Calculated properties

r2SCAN+rVV10 predicts that initially bare tetragonal SrTiO3(001), TiO2-ended, after replacing 5.0 O per nm² by S (simulation cell with a 1.21 nm² cross-section parallel to the surface) (remark: a rebuilt layer, which a real surface needn't reach) has a HOMO level of the slab's upper half relative to vacuum of -6.56 eV and an E$_{LUMO}$ − E$_{vac}$ for the upper half of the slab of -4.66 eV.

HSE06//r2SCAN+rVV10 predicts that GaN(0001) at θ(F) = 0.75 ML with respect to top-layer Ga, with 7.6 × 10¹⁴ HF cm⁻² adsorbed (simulation cell with a 1.05 nm² cross-section parallel to the surface) (remark: a rebuilt layer, which a real surface needn't reach; the polar slab has an unscreened field) has a HOMO level of the slab's upper half relative to vacuum of -8.57 eV and an E$_{LUMO}$ − E$_{vac}$ for the upper half of the slab of -4.46 eV.